Calculated properties

reaction Ir(C2H4)2Cp(g) + 11/8 O2(g) → Ir(s) + 3/4 CpH(g) + 2 C2H4(g) + 5/4 CO2(g) + 1/4 H2O(g)
functional: rev-vdW-DF2
remark: this method missed its lab check, putting depositions too far uphill
electronic reaction energy: -5.77 eV
reaction free energy with each gas at 1 bar (200 °C): -7.23 eV
reaction free energy with each gas at 1 bar (300 °C): -7.52 eV
reaction free energy with each gas at 1 bar (400 °C): -7.80 eV

InAs(111)B-2×2 free of foreign adsorbates, reaction Sb(CH3)3(g) → Sb(CH3)2* + CH3* (dissociative adsorption) at two atoms of one trimer (bare As and bare As), 1.92 nm² cell
functional: HSE06-D3(BJ)//r2SCAN+rVV10
remark: not checked against measurements
adsorption energy before reaction (negative if bound): -0.86 eV
reaction energy (from the separated reactants to the product, at the best site found): -1.08 eV

alpha-Al2O3 (space group R-3c), Hf on Al's site next to Y on Al's site, charge 0, spin 1/2, about C3 symmetry, nucleus: O with 3 Al at 1.84 to 1.98 Å and 1 Hf at 2.04 Å, 2.04 Å from the atom with the most spin, mean of 3 alike
functional: HSE06
remark: the sign means little, as η is near 1
quadrupole coupling eQVzz/h of ¹⁷O: 2.52 MHz
field-gradient asymmetry η: 0.90

aqueous conversion of [Zr(C4H4O6)(OH)(H2O)4]⁺ (distorted pentagonal bipyramidal, singlet, ligand bound by 1 alcohol O and 1 carboxyl O, protonated at alcohol O and carboxyl O) to [Zr(C4H4O6)(OH)(H2O)5]⁺ (dodecahedral, singlet, ligand bound by 1 alcohol O and 1 carboxyl O, protonated at alcohol O and carboxyl O), balanced by liquid water; ligand, in any protonation state: L-tartrate
functional: ωB97M-V/SMD//B3LYP-D4 with no outer waters
remark: not checked against measurements
standard Gibbs energy change at 25 °C: 16.6 kJ/mol

m-ZrO2, N at the O position (N_O), on the O site with 3 Zr neighbours at a mean 2.09 Å, net spin 0 μB at charge +3 and 1 μB at charge +2, in a metastable form at charge +2
functional: r2SCAN
remark: one charge is never the lowest (negative U); the spin is unsure; a lower electronic state was found; one vibration describes it poorly; the host also self-traps holes; such barriers missed their lab check, and real ones can be far lower
classical capture barrier from the configuration-coordinate curves (hole capture at charge +2): 0.19 eV

AlN, Zn–H complex (Zn_Al–H_i), charge +1, spin 1/2, about Cs symmetry, nucleus: Al with 4 N at 1.86 to 1.94 Å, 1.94 Å from the atom with the most spin
functional: HSE06
remark: the isotropic part lacks core polarization
principal ²⁷Al hyperfine value (smallest in size): -18.6 MHz
principal ²⁷Al hyperfine value (middle in size): -22.2 MHz
principal ²⁷Al hyperfine value (largest in size): -22.3 MHz

surface step AlH3* + CuI* → AlH3I* + Cu* on the Al/Cu-terminated (101) surface of θ-CuAl2
functional: rev-vdW-DF2
remark: this method puts whole depositions too far uphill
reaction energy (each species adsorbed separately): 0.22 eV

perovskite BaTiO3 supercell of 8 formula units with 2 Ba replaced by Na and 1 O removed, lowest arrangement found, stress-free, space group Pm, pseudocubic axes a ≤ b ≤ c
functional: PBEsol
remark: the same calculation in r2SCAN+rVV10 missed its lab check; the cell is polar, so this may be a frozen ferroelectric's response
soft-mode frequency along a: 57 cm-1
soft-mode frequency along b: 98 cm-1
soft-mode frequency along c: 157 cm-1
soft-mode share of the ionic permittivity along a: 0.72
soft-mode share of the ionic permittivity along b: 0.11
soft-mode share of the ionic permittivity along c: 0.11

low-cristobalite SiO2(101) (single-silanol coverage: 4.9 nm⁻²), band of the symmetric N-C stretch of CH3 bonded to N (one mode per cell) at the reacting site after the step O-Hf(C5H5)(NMe2)2* → O-HfH(C5H5)(NMe2)* + MeN=CH2 (earlier: HfCp(NMe2)3 binds at O-H and loses NMe2 as HNMe2), 1.6 nm² cell
functional: PBEsol
remark: not checked against measurements; the product may have lower forms
infrared intensity (per cell, field normal to the surface): 15 km/mol

short-circuited Ru(0001)/Hf0.5Zr0.5O2(111)/Ru(0001) capacitor with a polar Pca2_1 film, 6 cation planes thick, ordered alloy, hcp Ru strained to fit the film, abrupt single-domain model, polarization counted from cubic fluorite, with Mo in place of the metal of the electrode's first plane at its top interface
functional: PBEsol on r2SCAN+rVV10 geometries
remark: not checked against measurements; such voltages were far off in lab checks, mostly with the wrong sign
built-in voltage (top electron barrier minus bottom, at zero displacement field): -0.55 V

CdTe (F-43m) with As on 6.25% of the Te sites (9.0×10²⁰ cm⁻³), periodic array of neutral dopants, at the undoped r2SCAN+rVV10 lattice, no spin-orbit coupling
functional: TASK on r2SCAN geometries
remark: not checked against measurements
number of free holes per dopant: 1

substitutional Ti at the Ni site of the Σ5 (210)[001] symmetric tilt grain boundary in CsCl-type NiAl, one solute atom per 0.73 nm²
functional: PBEsol
remark: not checked against measurements
Rice-Wang change in the work of separation per solute atom (negative if embrittling) (solute at its most stable site on either fracture surface): -0.63 eV

amorphous oxide of In and Ga in the atomic ratio 1:2, Ga atom (neighbours O at 1.81, 1.84, 1.85 and 1.85 Å; nearest metal In at 3.07 Å; 2.44 Å from the defect) at interstitial H (charge +1; as a hydroxyl; nearest metals Ga at 2.4 Å, In at 2.8 Å, Ga at 2.8 Å, In at 3.0 Å and Ga at 3.1 Å)
functional: r2SCAN
remark: not checked against measurements; a learned potential made the glass; without the cell's charged background, about 0.2 eV higher per unit of positive charge; with the core hole its sign may differ
initial-state Ga 1s binding-energy shift (relative to its element's mean in the defect-free film): 0.07 eV
initial-state Ga 1s binding-energy shift (relative to the same atom without the defect): 0.53 eV

bare Mo(110), band of the umbrella of CH3 bonded to C (mixed with the antisymmetric deformation of CH3 bonded to C; the higher in wavenumber of 2 such; one mode per cell) at the reacting site before the step Et* + H* → C2H6 (earlier: C2H6 dissociates at a bond to H), 1.1 nm² cell
functional: rev-vdW-DF2
remark: such values missed their lab check in r2SCAN+rVV10
harmonic wavenumber: 1526 cm-1

beta-Si3N4 (space group P63/m), C–Ti complex (C_Si–Ti_Si), charge -3, spin 1/2, about C1 symmetry, nucleus: Si with 4 N at 1.70 to 1.76 Å, 2.95 Å from the atom with the most spin
functional: HSE06
remark: the isotropic part lacks core polarization
isotropic ²⁹Si hyperfine coupling a: -5.34 MHz
axial ²⁹Si hyperfine coupling b (A∥ = a + 2b): -0.88 MHz

monoclinic Ga2O3, Fe–Li complex (Fe_Ga–Li_Ga), charge -2, spin 5/2, on the Ga site with 6 O at a mean 2.00 Å and the Ga site with 6 O at a mean 2.00 Å, about C1 symmetry, nucleus: O with 2 Ga at 1.81 to 1.93 Å, 1 Fe at 2.01 Å and 1 Li at 2.28 Å, 2.01 Å from the atom with the most spin
functional: r2SCAN on HSE06 geometries
quadrupole coupling eQVzz/h of ¹⁷O: 4.21 MHz
net spin on the atom (in its Voronoi cell): 0.117 electrons

non-crystalline In–Ga–Zn oxide with [In]:[Ga]:[Zn] = 2:1:2, O atom (bonded to 1 In and 3 Zn; 3.07 Å from the defect) at an O vacancy with one H 3.2 Å away (charge -1; as H on metal; the missing O was bonded to 1 In, 1 Ga and 2 Zn; the metals nearest to the vacant site are Ga at 1.5 Å, In at 1.9 Å, Zn at 2.2 Å, In at 3.0 Å and In at 3.6 Å)
functional: HSE06 on r2SCAN geometries
remark: such values missed their lab check; a learned potential made the glass; metals trap two of the electrons, and in HSE06 such forms are almost never as stable as charge +1
quadrupole coupling C_Q of ¹⁷O: -1.66 MHz

clean Pt(111), ordered monolayer of the sulfonic acid C4H10O3S (R-SO3H → RSO3* + ½ H2, R = butyl), 3.75 molecules per nm², 1 per cell
functional: optB88-vdW on rev-vdW-DF2 geometries
remark: not checked against measurements; noisy by about 0.05 eV
work function of the uncoated surface: 6.00 eV

amorphous In-Ga-Zn oxide (In:Ga:Zn = 1:4:1), In atom (neighbours O at 2.11, 2.14, 2.19, 2.21, 2.33 and 2.45 Å; nearest metal Ga at 3.04 Å; 4.19 Å from the defect) at an O vacancy holding one H (charge 0; as H on metal; the missing O was bonded to 2 Ga and 1 Zn; nearest metals Ga at 1.8 Å, Ga at 1.9 Å, Zn at 2.1 Å, Zn at 3.5 Å and In at 3.7 Å)
functional: LAK on r2SCAN geometries
remark: a learned potential made the glass; it may ionize in a larger cell; this form is never the stable one in HSE06
net s spin on the atom (in its PAW sphere): 0.002 electrons
net p spin on the atom (in its PAW sphere): 0.000 electrons
net d spin on the atom (in its PAW sphere): 0.000 electrons

pre-reaction complex of the gas-phase ligand exchange Hf(CH3)3Cl + Al(CH3)3 → Hf(CH3)4 + Al(CH3)2Cl, singlet
functional: r2SCAN-D4//ωB97X-D3(BJ)
remark: not checked against measurements
enthalpy at 298 K relative to the separated reactants: -70.9 kJ/mol

an N vacancy near the interface of Si3N4 on the polar faces of Al0.25Ga0.75N, 0.8 Å into the Al0.25Ga0.75N from interface 2, the N face, (000-1), of Al0.25Ga0.75N against Si3N4, total charge +1, reaction: the N vacancy + H2 → 2 H on its cations
functional: HISS
remark: one path at one site in one model; the start was held apart, and is no minimum; the H2 is bound to the site; a doubtful saddle; no saddle lies above both ends; the climb out of an intermediate well exceeds this barrier; more than one step, with one saddle converged; not checked against measurements
forward barrier: 0.00 eV

the gas-phase protolysis SiCl(CH3)3 + PH3 → CH3SiCl(CH3)PH2 + CH4
functional: transition-state theory with Eckart tunneling on PW6B95-D3(BJ)//ωB97X-D3(BJ)
remark: the same calculation in ωB97M-V missed its lab check on rates
log10 of the rate constant in cm³ molecule⁻¹ s⁻¹ (100 °C, high-pressure limit): -50.7
log10 of the rate constant in cm³ molecule⁻¹ s⁻¹ (200 °C, high-pressure limit): -42.9
log10 of the rate constant in cm³ molecule⁻¹ s⁻¹ (300 °C, high-pressure limit): -37.8
log10 of the rate constant in cm³ molecule⁻¹ s⁻¹ (400 °C, high-pressure limit): -34.2

amorphous oxide of In and Ga in the atomic ratio 1:1, O atom (neighbours Ga at 1.91 Å (which has 5 O), In at 2.08 Å (5 O), In at 2.13 Å (5 O)), defect-free, quenched sample 5, 1 eV broadening, energy scale calibrated to ZnO's measured peak
functional: LAK with a full core hole on r2SCAN geometries
remark: such values missed their lab check; a learned potential made the glass
onset of the O K-edge absorption (where the cross-section reaches 0.25 Mb): 531.44 eV
centroid of the O K-edge absorption (over 528 to 548 eV): 538.54 eV
peak energy of the O K-edge absorption (1st of 3 peaks): 533.4 eV
peak energy of the O K-edge absorption (2nd of 3 peaks): 535.8 eV
peak energy of the O K-edge absorption (3rd of 3 peaks): 540.9 eV

Rh(CH2CHCH2)(CO)2* → Rh(CH2CHCH)(CO)2* + H* on Al/Rh-terminated RhAl(110) with 4.0 preadsorbed C2H5 per nm², 1.01 nm² cell
functional: r2SCAN+rVV10//rev-vdW-DF2
remark: the same calculation in rev-vdW-DF2 missed its lab check on clean surfaces' barriers; the layer rearranges into a higher form than its reference, and a lower one may exist; the barrier may be too high, as the path starts above the reactants' lowest state
activation barrier from the adsorbed reactant: 1.46 eV

bare Cu2O(111), reaction WF6 → WF5* + F* (dissociative adsorption), 1.24 nm² cell
functional: RPBE//r2SCAN+rVV10
remark: not checked against measurements; other bonds change too
reaction energy (from the separated reactants to the product): -0.19 eV

H_i near the interfaces of Hf0.5Zr0.5O2 with a SiO2 interlayer on Si(001), 0.7 Å into the amorphous SiO2 from interface 2, the first interface of SiO2 with Hf0.5Zr0.5O2, bonded to 1 O at charge +1, bonded to 1 Hf at charge -1, Fermi level at the VBM of Si, against H2 molecules
functional: r2SCAN
remark: one site in one model; its depth differs with its charge; not checked against measurements
formation energy (charge -1): 0.39 eV

clean monoclinic HfO2(-111) slab, C atom (in C3H10NSi; bonded to 3 H and Si; one of 3 alike) of reacted SiMe3(NHSiMe3) (split into C3H9Si (on O) and C3H10NSi (on Hf)), coverage 0.76 per nm²
functional: HSE06 ΔSCF on r2SCAN+rVV10 geometries
remark: not checked against measurements; other products may be lower
core-level C 1s binding-energy shift (relative to C bonded to 3 H and Si in gaseous SiMe3(NHSiMe3)): -0.44 eV

bilayer of GaSe-type GaInS2 (S-In-Ga-S from the bottom) on SnS2 in AbC AbbA stacking, sites lettered from the bottom, anions in capitals, strained to a common lattice
functional: LDA
remark: not checked against measurements
interlayer spacing between the facing atomic planes: 2.811 Å
electrostatic potential step (vacuum above minus below): 431.0 mV
interlayer shear mode of rigid layers: 19.1 cm-1
interlayer breathing mode of rigid layers: 29.8 cm-1

amorphous In-Ga-Zn oxide (In:Ga:Zn = 1:3:6), O atom (bonded to 2 Ga and 1 Zn; 3.32 Å from the defect) at an O vacancy (charge +2; the missing O was bonded to 2 Ga and 2 Zn; nearest metals Zn at 2.1 Å, Ga at 2.5 Å, Zn at 2.5 Å, Ga at 3.3 Å and Ga at 3.3 Å)
functional: LAK on r2SCAN geometries
remark: such values missed their lab check; a learned potential made the glass; includes a lasting rearrangement of the glass
quadrupole coupling C_Q of ¹⁷O: 4.32 MHz

clean Pd(111), Br atom (bonded to 3 Pd of the surface) of reacted HBr (split into Br (on Pd) and H (on Pd)), coverage 0.95 per nm²
functional: r2SCAN on r2SCAN+rVV10 geometries
remark: other products may be lower
Bader charge of Br (ground state): -0.25 e
Bader charge of Br (with the core hole, counting its charge): 0.08 e
adsorbate's gain of Bader electrons with the core hole (which overstates the charge transfer): 0.67

interstitial H near the interface of Al2O3 on Ge(001), 3.9 Å into the Ge from interface 1, the upper (001) face of Ge against Al2O3, bonded to 2 Ge at charge +1, bonded to 1 Ge at charge -1
functional: HSE06
remark: one site in one model; a metastable level; this method missed its lab check
transition level above valence band of Ge (+1/0): 0.41 eV
transition level below conduction band of Ge (+1/0): 0.26 eV
transition level above valence band of amorphous Al2O3 (+1/0): 2.69 eV
transition level below conduction band of amorphous Al2O3 (+1/0): 2.75 eV
transition level above valence band of Ge (0/-1): 0.29 eV
transition level below conduction band of Ge (0/-1): 0.38 eV

gaseous Pt(O2CH)2, name: bis(formato)platinum
functional: binary-encounter-Bethe (BEB) theory on Hartree-Fock orbitals with an ωB97M-V threshold
remark: not checked against measurements
total electron-impact ionization cross section at 10 eV: 0.0329 Å²